DFT results

[PBE+U] monoclinic Cu₆V₂O₇ in P2₁/c: formation energy = -1.25 eV atom⁻¹
[r²SCAN] WSe3 in P4/nmm (remark: doubtful: it includes the strain energy of another functional's geometry): formation energy = 0.14 eV atom⁻¹
[DFT-LDA] trigonal Hf₂NbMoN₄ in P3m1: formation energy = -1.39 eV atom⁻¹
[PET-OMAD-S (machine-learned potential)] wurtzite GaN in P63mc: formation energy = -0.61 eV atom⁻¹ [experiment: formation enthalpy -37.7 kcal/mol (standard heat of formation extracted from N2 equilibrium pressure curve, equilibrium N2 pressure)]
[GGA-PBE] monoclinic Nb₂PAsS₆ in Cm (remark: doubtful: it includes the strain energy of another functional's geometry): formation energy = -0.48 eV atom⁻¹
[GGA-PBEsol] orthorhombic Au₂PbPAs in Amm2: formation energy = 0.05 eV atom⁻¹
[r²SCAN] monoclinic WNb₂VO₈ in Pm (remark: doubtful: it includes the strain energy of another functional's geometry): formation energy = -2.57 eV atom⁻¹
[MACE-MPA-0 (machine-learned potential)] LaInSc2O6 in R3: formation energy = -3.04 eV atom⁻¹
[PET-OMAD-S (machine-learned potential)] GeAs2S2Te2 in R3m (remark: doubtful: it includes the strain energy of another functional's geometry): formation energy = -0.06 eV atom⁻¹
[GGA-PBEsol] tetragonal BaHfO₂S in P4/mmm: formation energy = -2.80 eV atom⁻¹
[rSCAN] HgZn7SeTe7 in Pm (remark: doubtful: it includes the strain energy of another functional's geometry): formation energy = -0.53 eV atom⁻¹
[TPSS] monoclinic ScGaN₂ in C2/m (remark: doubtful: it includes the strain energy of another functional's geometry): formation energy = -1.00 eV atom⁻¹
[GGA-PBEsol] Heusler Ni₂VSn in Fm3̄m: formation energy = -0.14 eV atom⁻¹
[WC] PdPt5GeSi5 in Pmm2 (remark: doubtful: it includes the strain energy of another functional's geometry): formation energy = -0.58 eV atom⁻¹
[PET-OMAD-S (machine-learned potential)] hexagonal Mg₇Sn in P6̄m2: formation energy = -0.06 eV atom⁻¹
[DFT-LDA] VRuSi in P31m (remark: doubtful: it includes the strain energy of another functional's geometry): formation energy = -0.48 eV atom⁻¹